DFT results

Np₂H₂BrCl₃ [Pm]
functional: r²SCAN+rVV10
electron m* (∥ b): 4.3 m0
effective mass of electrons along the crystallographic a axis: 31 m0

AgHg₃SbO₆ [R-3c]
functional: DFT (r2SCAN)
effective mass of electrons in the (001) plane: 0.61 m0
electron effective mass along c: 0.98 m0

Mn₂Fe₃Cr(PO₄)₆ [P1]
functional: r²SCAN+U
electron effective mass me* (10° off the b-axis): 4.2 m0
electron effective mass at 10° from [10−1]: 26 m0

C₇H₃AgN₂O₂S [P2₁/c]
functional: r²SCAN+rVV10
electron m* (∥ b): 2.2 m0
electron effective mass along [10−1]: 2.9 m0
electron effective mass at 25° from [101]: 5.5 m0